crystal & symmetry & system & method & remark & result \\
\hline
AlRu$_{2}$Ta & #225 & with the lattice vectors of TaCo$_{2}$Al & BEEF-vdW & without LO-TO splitting & highest-frequency Γ mode without LO–TO splitting 363 cm-1 \\
Rb3BAs2 & C2/c & - & PBEsol & - & softest optical mode frequency at q = 0 (negative if unstable) 43.51 cm-1; ⟨ε$_{∞}$⟩ 4.780; zero-frequency electronic refractive index (directional average) 2.186 \\
Mg2In & Immm & - & HSE06 & - & S-wave velocity of the polycrystalline material 2.138 km s⁻¹; elastic-constant Debye temperature T$_{D}$ 250.8 K \\
Rb$_{2}$SeBr$_{4}$I$_{2}$ & #12 & - & BEEF-vdW & - & softest optical mode frequency at q = 0 (negative if unstable) 11.49 cm-1 \\